Computed values

Ba6 Ca3 Mg1 Sr2 (space group Imm2, #44)
functional: SOGGA
E$_{f}$: 0.03 eV per atom

Cu4 Pd1 Zn3 (space group Im-3m, #229)
functional: r2SCAN meta-GGA
E$_{f}$: -0.14 eV per atom

Ga2Al2N3As (space group Pmm2)
functional: r2SCAN meta-GGA
remark: without LO-TO splitting
top zone-centre optical mode: 667 1/cm

Ga1 Y2 Zn1 (space group Amm2, #38)
functional: r2SCAN meta-GGA
mean density of states in a window of roughly ±0.2 eV centred on E$_{F}$: 0.856 states/eV per atom
average electron speed at the Fermi level: 2.989 10⁵ m/s
orientationally averaged unscreened plasma frequency: 3.242 eV
directionally averaged resistivity–mean free path product: 18.56 10⁻¹⁶ Ω m²

Be1 Cd1 P4 Si2 (space group I-4, #82)
functional: r2SCAN+D3(BJ)
volume per atom: 18.6 Å^3/atom

F6 Sr1 Ti1 (space group R-3m, #166), under biaxial strain of -1.5% in the (0001) plane
functional: DFT (PBEsol)
static dielectric constant: 20.2

Bi3 Cs1 Mg4 (space group P4/mmm, #123)
functional: r2SCAN meta-GGA
volume per atom: 33.9 Å^3/atom

Mg1 O3 Ti1 (space group Cmcm, #63)
functional: TM
hole effective mass (harmonic mean over directions): 0.778 m0

Cu2 Se2 Sr1 (space group P-3m1, #164)
functional: AFQMC
E$_{coh}$ per atom: 3.771 eV per atom

As1 Bi1 Sb2 Sc4 (space group P2/m, #10), under biaxial strain of -2.4% in the (001) plane
functional: r2SCAN meta-GGA
remark: without LO-TO splitting
top zone-centre optical mode: 271 1/cm

Bi1 Sb3 Se2 Te4 (space group Pm, #6)
functional: PET-OMAD-S+D3(BJ) (machine-learned potential)
G$_{VRH}$: 20.71 GPa
VRH Young's modulus: 54.16 GPa
largest normal-mode wavenumber at the simulation cell's Brillouin-zone center: 172.1 1/cm
alloy formation enthalpy from the R-3m parent compounds Sb$_{2}$SeTe$_{2}$ and Bi$_{2}$SeTe$_{2}$: 0.133 meV/atom
ν (Hill average): 0.307

CuF3 (space group P6322)
functional: PET-MAD-S 1.6 (machine-learned potential)
remark: without LO-TO splitting
top zone-centre optical mode: 537 1/cm

Ba1 Ir1 O6 Pd1 (space group P312, #149), under biaxial strain of -2.4% in the (0001) plane
functional: BLYP
magnetic moment per atom: 0.33 μ_B/atom

Bi1 I1 Te1 (space group P3m1, #156)
functional: PET-MAD-S 1.6+D3(BJ) (machine-learned potential)
volume per atom: 37.9 Å^3/atom

In2 Pt1 Sc3 (space group P4/mmm, #123)
functional: DFT (PBEsol)
remark: doubtful
mean density of states in a window of roughly ±0.2 eV centred on E$_{F}$: 0.630 states/eV per atom

Ge1 Si5 Sn2 (space group Cmm2, #35)
functional: PET-OMAD-S (machine-learned potential)
remark: without LO-TO splitting
top zone-centre optical mode: 451 1/cm